At the PBE0-D3(BJ)/SMD//B3LYP-D4 level, the aqueous cleavage of the Zr-O bond of Zr(OH)3-OZr(OH)3 (a cluster model of ZrO2) by OH⁻ (3 further explicit waters, etchant at 1 mol/L, hydrolysis) (remark: this method missed its lab check; includes the metal's uptake of water; the metal may hold too few waters; forms with a further bridge, which can be much lower, were left out) shows a ΔG(separated reactants → reactant complex) at 25 °C of -83.9 kJ/mol and a relative Gibbs free energy of the Zr–O cleavage TS at 25 °C (separated reactants = 0) of -43.0 kJ/mol.
According to PBE0-D3(BJ)/SMD//B3LYP-D4, Si–O scission in Si(OH)3-OH by H3PO4(aq) (1 further explicit water, etchant at 1 mol/L, associative path) (remark: this method missed its lab check) has a ΔG(separated reactants → reactant complex) at 25 °C of 2.9 kJ/mol, a Gibbs free energy of the first intermediate (adduct) relative to the separated reactants at 25 °C of 48.9 kJ/mol, a free energy of the hydrogen-transfer transition state TS2 with respect to the isolated reactants at 25 °C of 51.4 kJ/mol, a ΔG of the second intermediate vs. separated reactants (adduct, 25 °C) of 32.8 kJ/mol, a ΔG‡ for Si-O bond cleavage via TS3 measured from the separated reactants at 25 °C of 37.3 kJ/mol and a relative Gibbs energy of the post-reaction complex (25 °C, separated reactants as zero) of 4.6 kJ/mol.
According to LC-ωPBE-D3(BJ)/SMD//B3LYP-D4, aqueous-phase scission of the tin–oxygen bond in Sn(OH)3-OSn(OH)3 (a molecular model for SnO2) by the H2PO4⁻ ion (3 extra explicit H2O, [etchant] = 1 M, incoming ligand coordinates to the metal first) (remark: this method missed its lab check; includes the metal's uptake of water; the metal may hold too few waters; forms with a further bridge, which can be much lower, were left out) has a ΔG(separated reactants → reactant complex) at 25 °C of -91.8 kJ/mol, a free energy of the Sn–O bond-forming transition state TS1 relative to the isolated reactants at 25 °C of -83.8 kJ/mol, a Gibbs free energy of the intermediate (bond intact, new non-water ligand on the metal) relative to the separated reactants at 25 °C of -125.7 kJ/mol and a relative Gibbs energy of the post-reaction complex (25 °C, separated reactants as zero) of -87.7 kJ/mol.
At the PBE0-D3(BJ)/SMD//B3LYP-D4 level, the reaction of aqueous H3PO4 with Ga(OH)2(H2O)-OIn(OH)2(H2O) (a model cluster for oxides of In, Ga, Zn or Sn, including IGZO and ITO) that breaks the Ga-O bond (3 extra explicit H2O, [etchant] = 1 M, incoming ligand coordinates to the metal first) (remark: this method missed its lab check; includes the metal's uptake of water; the metal may hold too few waters; forms with a further bridge, which can be much lower, were left out) shows a ΔG(separated reactants → reactant complex) at 25 °C of -77.6 kJ/mol, a ΔG at 25 °C from the separated reactants to the first transition state (Ga–O bond formation with hydrogen transfer) of -60.7 kJ/mol and a Gibbs free energy change ΔG on going from the separated reactants to the second TS (Ga–O scission) at 25 °C of -40.8 kJ/mol.
According to ωB97M-V/SMD//B3LYP-D4, H3PO4 cleavage of the Ti-N bond in Ti(NH2)3-NHTi(NH2)3, a cluster model of N-rich Ti nitride, in aqueous solution (3 extra explicit H2O, [etchant] = 1 M, incoming ligand coordinates to the metal first) (remark: this method missed its lab check; includes the metal's uptake of water; the metal may hold too few waters; forms with a further bridge, which can be much lower, were left out) has a ΔG(separated reactants → reactant complex) at 25 °C of -454.9 kJ/mol, a free energy of the Ti–O bond-forming transition state TS1 relative to the isolated reactants at 25 °C of -447.8 kJ/mol, a Gibbs free energy of the intermediate (bond intact, new non-water ligand on the metal) relative to the separated reactants at 25 °C of -516.8 kJ/mol and a relative free energy of the second TS (reference: separated reactants), Ti–O bond forming as the Ti–N bond breaks, 25 °C of -460.2 kJ/mol.
At the r2SCAN-D4/SMD//B3LYP-D4 level, hydrated HF and H3O⁺ cleaving the Ge-Ge bond of GeH(GeH3)2-GeH3, a cluster model of Ge (3 additional explicit waters, 1 M preassociated etchant, dissociative mechanism) (remark: this method missed its lab check; a structure keeps a stray imaginary mode) shows a ΔG(separated reactants → reactant complex) at 25 °C of 29.3 kJ/mol.
At the r2SCAN-D4/SMD//B3LYP-D4 level, the aqueous cleavage of the Si-O bond of Si(NH2)2(OH)-OSiH3 (a cluster model of silicon oxynitride) by H3PO4 with H3O⁺ (3 further explicit waters, etchant at 1 mol/L, its parts already together, associative path) (remark: this method missed its lab check) shows a ΔG(separated reactants → reactant complex) at 25 °C of -24.1 kJ/mol, a ΔG at 25 °C from the separated reactants to the first transition state (Si–O bond formation with hydrogen transfer) of -10.0 kJ/mol, a Gibbs free energy of the first intermediate (adduct) relative to the separated reactants at 25 °C of -41.2 kJ/mol, a free energy of the hydrogen-transfer transition state TS2 with respect to the isolated reactants at 25 °C of -24.5 kJ/mol, a ΔG of the second intermediate vs. separated reactants (adduct, 25 °C) of -27.8 kJ/mol and a Gibbs free energy change at 25 °C from the isolated reactants to the third transition state (transfer of hydrogen) of -22.0 kJ/mol.
According to LC-ωPBE-D3(BJ)/SMD//B3LYP-D4, the aqueous Si(SiH3)3-H + OH⁻ reaction (Si-H cleavage, Si cluster model) (4 additional explicit water molecules, 1 M etchant, associative mechanism) (remark: this method missed its lab check) has a ΔG(separated reactants → reactant complex) at 25 °C of 27.7 kJ/mol, a free energy of the Si–O bond-forming transition state TS1 relative to the isolated reactants at 25 °C of 56.7 kJ/mol, a G(adduct intermediate) − G(separated reactants) at 25 °C of 46.2 kJ/mol, a ΔG(TS2, Si–H cleavage + H transfer) vs. separated reactants at 25 °C of 78.5 kJ/mol and a relative Gibbs energy of the post-reaction complex (25 °C, separated reactants as zero) of -44.8 kJ/mol.
According to DLPNO-CCSD(T)/CBS//B3LYP-D4 plus ωB97M-V/SMD solvation, the aqueous oxidation of the Si-Si bond of Si(SiH3)(OH)2-SiH3 (a cluster model of silicon) by ClO⁻ (3 further explicit waters, etchant at 1 mol/L, one-step oxidation) (remark: this method missed its lab check) has a ΔG(separated reactants → reactant complex) at 25 °C of 15.6 kJ/mol, a Gibbs energy of the transition state relative to the separated reactants (2 Si-O bonds form, Si-Si breaks and O-Cl breaks, 25 °C) of 44.5 kJ/mol and a relative Gibbs energy of the post-reaction complex (25 °C, separated reactants as zero) of -516.0 kJ/mol.
At the ωB97M-V/C-PCM//B3LYP-D4 level, Ga–N bond scission in GaCl2(H2O)-NH2, a molecular model of GaN, via acidic hydrolysis with H3O⁺ in water (3 extra explicit H2O, [etchant] = 1 M, hydrolysis pathway) (remark: this method missed its lab check; includes the metal's uptake of water; the metal may hold too few waters) shows a ΔG(separated reactants → reactant complex) at 25 °C of -0.5 kJ/mol.
At the ωB97M-V/C-PCM//B3LYP-D4 level, peracetic acid (PAA) oxidation of the Si–Si bond of the Si model cluster Si(OH)3–SiF3 in aqueous solution (stepwise oxidation mechanism, 3 additional explicit waters, etchant concentration 1 mol/L) (remark: this method missed its lab check) shows a ΔG(separated reactants → reactant complex) at 25 °C of 9.2 kJ/mol, a ΔG at 25 °C from the separated reactants to the first transition state (Si–O bond formation with hydrogen transfer) of 32.0 kJ/mol, a free energy ΔG_int at 25 °C of the reaction intermediate prior to bond scission relative to the free reactants of 17.5 kJ/mol, a G_rel of TS2 (Si–O formation + Si–Si scission + O–O scission + H transfer, 25 °C, zero at isolated reactants) of 40.5 kJ/mol and a relative Gibbs energy of the post-reaction complex (25 °C, separated reactants as zero) of -571.8 kJ/mol.
At the ωB97M-V/SMD//B3LYP-D4 level, the aqueous cleavage of the Si-H bond of Si(OH)-H on an edge of a ten-atom cage cut from silicon and capped with H, as on a (100) face (a cluster model of silicon) by HF2⁻ with NH4⁺ (explicit solvation by 3 extra waters, 1 molar etchant in preassociated form, direct channel, not via an adduct) (remark: this method missed its lab check) shows a ΔG(separated reactants → reactant complex) at 25 °C of 23.6 kJ/mol, a ΔG‡ vs. separated reactants (Si–F formation, Si–H cleavage, 2 H transfers, 25 °C) of 94.9 kJ/mol and a relative Gibbs energy of the post-reaction complex (25 °C, separated reactants as zero) of -64.3 kJ/mol.
At the LC-ωPBE-D3(BJ)/SMD//B3LYP-D4 level, the aqueous cleavage of the Si-Si bond of SiH2-Si on an edge of a ten-atom silicon cage capped with H, as on a (100) face (a cluster model of silicon), by water (helped by NH3) (1 M etchant, +3 explicit H2O, direct reaction, no adduct formed) (remark: this method missed its lab check) shows a ΔG(separated reactants → reactant complex) at 25 °C of 25.2 kJ/mol, a free-energy barrier from the infinitely separated reactants to the first TS at 25 °C (Si–O bond formation, Si–Si bond rupture and H transfer) of 78.5 kJ/mol, a ΔG(INT) relative to isolated reactants (bond cleaved, new group on central atom, T = 25 °C) of 75.3 kJ/mol, a free energy of the hydrogen-transfer transition state TS2 with respect to the isolated reactants at 25 °C of 80.4 kJ/mol and a relative Gibbs energy of the post-reaction complex (25 °C, separated reactants as zero) of -13.5 kJ/mol.
According to PBE0-D3(BJ)/SMD//B3LYP-D4, the aqueous cleavage of the Si-Si bond of Si(OSiH3)(SiH3)2-SiH3 (a cluster model of silicon under its native oxide) by HF2⁻ (3 further explicit waters, etchant at 1 mol/L, associative path) (remark: this method missed its lab check) has a ΔG(separated reactants → reactant complex) at 25 °C of 32.7 kJ/mol, a free energy of activation from the separated reactants to the first transition state at 25 °C (Si–F bond formation with 2 hydrogen transfers) of 57.9 kJ/mol, a Gibbs free energy of the first intermediate (adduct) relative to the separated reactants at 25 °C of 54.9 kJ/mol, a free energy of intermediate 2, with the bond cleaved and a new group on the centre, relative to the isolated reactants at 25 °C of 86.2 kJ/mol and a relative Gibbs energy of the post-reaction complex (25 °C, separated reactants as zero) of -51.6 kJ/mol.
At the ωB97M-V/C-PCM//B3LYP-D4 level, the aqueous-phase reaction of OH⁻ and N(CH3)4⁺ with the silicon cluster model SiH(SiH3)(OH)-SiH3 that breaks the Si–Si bond (3 additional explicit water molecules, 1 M preassociated etchant, associative pathway) (remark: this method missed its lab check) shows a ΔG(separated reactants → reactant complex) at 25 °C of -24.7 kJ/mol, a ΔG at 25 °C from the separated reactants to the first transition state (Si–O bond formation with hydrogen transfer) of 29.7 kJ/mol, a Gibbs free energy of the first intermediate (adduct) relative to the separated reactants at 25 °C of -8.1 kJ/mol, a Gibbs energy change from the separated reactants to transition state 2 (Si–Si bond scission) at 25 °C of -1.3 kJ/mol, a free energy of intermediate 2, with the bond cleaved and a new group on the centre, relative to the isolated reactants at 25 °C of -29.4 kJ/mol and a Gibbs free energy change at 25 °C from the isolated reactants to the third transition state (transfer of hydrogen) of -25.9 kJ/mol.
According to PBE0-D3(BJ)/SMD//B3LYP-D4, Sn–N bond cleavage in SnF3-NHSn(OH)3 (a cluster model of an oxidized tin nitride surface) by HCl in aqueous solution (with 3 extra waters treated explicitly, 1 mol L⁻¹ preassembled etchant, metal first coordinates the incoming group) (remark: this method missed its lab check; includes the metal's uptake of water; the metal may hold too few waters; forms with a further bridge, which can be much lower, were left out) has a ΔG(separated reactants → reactant complex) at 25 °C of -147.3 kJ/mol, a free energy of the Sn–Cl bond-forming transition state TS1 relative to the isolated reactants at 25 °C of -109.2 kJ/mol, a Gibbs free energy of the intermediate (bond intact, new non-water ligand on the metal) relative to the separated reactants at 25 °C of -193.7 kJ/mol and a relative Gibbs energy of the post-reaction complex (25 °C, separated reactants as zero) of -199.2 kJ/mol.
According to ωB97M-V/C-PCM//B3LYP-D4, the aqueous cleavage of the Ge-Si bond of GeH3-SiH3 (a cluster model of SiGe) by OH⁻ with N(CH3)4⁺ (3 further explicit waters, etchant at 1 mol/L, its parts already together, direct path with no adduct) (remark: this method missed its lab check) has a ΔG(separated reactants → reactant complex) at 25 °C of 37.6 kJ/mol, a free energy ΔG at 25 °C of the first activated complex, in which Ge-O forms as Ge-Si breaks, taking the separated reactants as zero of 97.9 kJ/mol, a ΔG(INT) relative to isolated reactants (bond cleaved, new group on central atom, T = 25 °C) of 88.3 kJ/mol, a free energy of the hydrogen-transfer transition state TS2 with respect to the isolated reactants at 25 °C of 100.8 kJ/mol and a relative Gibbs energy of the post-reaction complex (25 °C, separated reactants as zero) of 16.2 kJ/mol.
At the PBE0-D3(BJ)/SMD//B3LYP-D4 level, hydrolytic Si–Si scission of SiF3-Si(SiH3)2GeH3, a cluster model for SiGe, in water (associative pathway in pure water, 3 extra explicit H2O) (remark: this method missed its lab check) shows a ΔG(separated reactants → reactant complex) at 25 °C of 27.7 kJ/mol, a ΔG at 25 °C from the separated reactants to the first transition state (Si–O bond formation with hydrogen transfer) of 55.6 kJ/mol, a G(adduct intermediate) − G(separated reactants) at 25 °C of 7.4 kJ/mol, a ΔG(TS2) vs. separated reactants (Si–Si cleavage, 2 H transfers, 25 °C) of 71.8 kJ/mol and a relative Gibbs energy of the post-reaction complex (25 °C, separated reactants as zero) of -64.1 kJ/mol.
According to PBE0-D3(BJ)/SMD//B3LYP-D4, the aqueous cleavage of the Si-N bond of Si(NHSiH3)2(NH2)-NHSiH3 (a cluster model of silicon nitride) by OH⁻ with N(CH3)4⁺ (3 further explicit waters, etchant at 1 mol/L, its parts already together, associative path) (remark: this method missed its lab check) has a ΔG(separated reactants → reactant complex) at 25 °C of 20.4 kJ/mol, a free energy of the Si–O bond-forming transition state TS1 relative to the isolated reactants at 25 °C of 47.6 kJ/mol, a Gibbs free energy of the first intermediate (adduct) relative to the separated reactants at 25 °C of 24.8 kJ/mol, a free energy of the hydrogen-transfer transition state TS2 with respect to the isolated reactants at 25 °C of 40.2 kJ/mol, a ΔG of the second intermediate vs. separated reactants (adduct, 25 °C) of 41.5 kJ/mol and a relative Gibbs energy of the post-reaction complex (25 °C, separated reactants as zero) of -33.0 kJ/mol.
At the ωB97M-V/SMD//B3LYP-D4 level, Ge-Si bond breaking by F⁻(aq) in SiGe modeled as a GeH2(SiH3)-SiH3 cluster (1 extra explicit H2O, etchant concentration 1 mol/L, direct, adduct-free) (remark: this method missed its lab check; with so few waters the separated reactants lie too high, so the etchant seems too reactive) shows a ΔG(separated reactants → reactant complex) at 25 °C of 28.9 kJ/mol, a Gibbs energy of the first transition state relative to the separated reactants (Ge-F forms, Ge-O forms and Ge-Si breaks, 25 °C) of 126.0 kJ/mol, a ΔG(INT) relative to isolated reactants (bond cleaved, new group on central atom, T = 25 °C) of 121.5 kJ/mol, a free energy of the hydrogen-transfer transition state TS2 with respect to the isolated reactants at 25 °C of 134.0 kJ/mol and a relative Gibbs energy of the post-reaction complex (25 °C, separated reactants as zero) of 30.7 kJ/mol.
According to r2SCAN-D4/SMD//B3LYP-D4, Si–Si backbond cleavage by aqueous HF2⁻ at SiH-Si in the H-terminated Si9 dimer cluster model of Si(100) (3 additional explicit water molecules, 1 M etchant, associative mechanism) (remark: this method missed its lab check) has a ΔG(separated reactants → reactant complex) at 25 °C of 28.7 kJ/mol, a free energy of activation from the separated reactants to the first transition state at 25 °C (Si–F bond formation with 2 hydrogen transfers) of 68.0 kJ/mol, a G(adduct intermediate) − G(separated reactants) at 25 °C of 61.9 kJ/mol, a ΔG(separated reactants → TS2) at 25 °C (H transfer with Si–Si bond breaking) of 106.9 kJ/mol and a relative Gibbs energy of the post-reaction complex (25 °C, separated reactants as zero) of -40.7 kJ/mol.
At the ωB97M-V/C-PCM//B3LYP-D4 level, the aqueous cleavage of the Ga-O bond of GaCl2(H2O)-OGa(OH)2(H2O) (a cluster model of Ga2O3) by HF (3 further explicit waters, etchant at 1 mol/L, a path on which the metal first binds the new group) (remark: this method missed its lab check; includes the metal's uptake of water; the metal may hold too few waters; forms with a further bridge, which can be much lower, were left out) shows a ΔG(separated reactants → reactant complex) at 25 °C of -14.8 kJ/mol, a free energy of the Ga–F bond-forming transition state TS1 relative to the isolated reactants at 25 °C of 1.9 kJ/mol, a Gibbs free energy of the intermediate (bond intact, new non-water ligand on the metal) relative to the separated reactants at 25 °C of -22.0 kJ/mol, a Gibbs free energy change ΔG on going from the separated reactants to the second TS (Ga–O scission) at 25 °C of -5.9 kJ/mol and a relative Gibbs energy of the post-reaction complex (25 °C, separated reactants as zero) of -6.2 kJ/mol.
At the PBE0-D3(BJ)/SMD//B3LYP-D4 level, aqueous Cd-Se scission with H3PO4 as the etching species (Cd(OH)(H2O)2-SeH cluster for CdSe) (1 M etchant, +3 explicit H2O, direct reaction, no adduct formed) (remark: this method missed its lab check; includes the metal's uptake of water; the metal may hold too few waters) shows a ΔG(separated reactants → reactant complex) at 25 °C of -60.0 kJ/mol, a Gibbs energy of the transition state relative to the separated reactants (2 Cd-O bonds form and Cd-Se breaks, 25 °C) of -2.6 kJ/mol and a relative Gibbs energy of the post-reaction complex (25 °C, separated reactants as zero) of -14.2 kJ/mol.
According to ωB97M-V/C-PCM//B3LYP-D4, Ge–H bond oxidation in Ge(GeH3)(OH)2-H (germanium cluster model) by aqueous H2O2 (stepwise oxidation mechanism, 3 additional explicit waters, etchant concentration 1 mol/L) (remark: this method missed its lab check) has a ΔG(separated reactants → reactant complex) at 25 °C of 14.8 kJ/mol, a G(adduct intermediate) − G(separated reactants) at 25 °C of 86.9 kJ/mol, a free energy of the second transition state (formation of the H-O bond with cleavage of the Ge-H and O-O bonds) with respect to the isolated reactants at 25 °C of 142.1 kJ/mol and a relative Gibbs energy of the post-reaction complex (25 °C, separated reactants as zero) of -364.9 kJ/mol.